Computed values

a FeBi2SnO6(0 1 0) slab (P21/c) (film thickness 6.0 Å) was studied in r2SCAN, where its ionisation energy equals 4.16 eV.

Within rev-vdW-DF2, an ordered Ba0.25Ca0.75Se(1 1 0) slab (P4/mmm) (film thickness 12.2 Å) is found to have an ionisation energy of 4.53 eV.

Within HSE06, the (010) surface of AgIn2Te3I (Cm) (11.1 Å film) is found to have an ionisation energy of 5.40 eV.

Within LDA, an ordered CdS0.75Se0.25(0 1 0) slab (C2/m) (film thickness 3.9 Å) is found to have an ionisation energy of 5.52 eV.